Computed values

Cu (Fm-3m), cleavage through a sheet of Ta on Cu sites in the (111) plane, 4.52 Ta per nm² or 1 per 4 primitive cells of the plane, neutral cell, cut between atomic planes 2.06 Å apart by RPBE on rescaled r²SCAN geometries (remark: not checked against measurements) → ideal work of separation to form two relaxed surfaces 2.45 J m-2
Co (cobalt) (P63/mmc), (0001) cleavage through a layer of substitutional Sb on Co sites, 4.78 Sb per nm² or 1 per 4 primitive cells of the plane, neutral cell, cut between atomic planes 1.98 Å apart by DFT-PBEsol (remark: not checked against measurements) → ideal work of separation to form two relaxed surfaces 3.38 J m-2
Al (aluminum) (Fm-3m), cleavage fracture on (311) planes, cut between atomic planes 1.20 Å apart by RPBE on rescaled r²SCAN geometries (remark: not checked against measurements) → relaxed W_sep (1×1 cell, total for the two surfaces) 1.797 J m-2, unrelaxed cleavage energy (total for both faces) 1.842 J m-2, rigid-block cohesive strength estimated at the separation of maximum traction in r2SCAN 11.5 GPa